PBEsol predicts that an aluminum substitutional on vanadium in zircon-type YVO4 (substituted fraction x = 1/6) has a net μ_spin per cell of 2 μ_B and a largest atomic spin magnetic moment of 0.336 μ_B.